Computed values

Formula	Space group	System	Method	Remark	Result
(100)-cut slab of B1-GaN (Fm-3m) with 8 cationic layers and vacuum on both sides	-	2×2 supercell, 3 H<sub>2</sub>O adsorbed on each surface per 36 Å² cell	LDA on r²SCAN+rVV10 geometries	the same calculation in r2SCAN+rVV10 missed its lab check; it may have no barrier to the lower form; only metastable	surface formation energy (mean of both faces, relative to the crystal and free H2O at 0 K) -1.43 J/m²; ΔE per adsorbed H<sub>2</sub>O with respect to the clean film (negative when adsorption is favored) -1.988 eV
tetragonal MgF<sub>2</sub>	P4<sub>2</sub>/mnm	rutile-type structure, shear on (010) along [001], other stresses relaxed	r2SCAN	-	relative change in shear-plane spacing at 21% shear strain 1.8 %; relative change in shear-plane spacing at 24.5% shear strain 2.1 %; relative change in shear-plane spacing at 28% shear strain 2.6 %; relative change in shear-plane spacing at 31.5% shear strain 2.9 %; relative change in shear-plane spacing at 35% shear strain 3.3 %; relative change in shear-plane spacing at 37.1% shear strain 3.8 %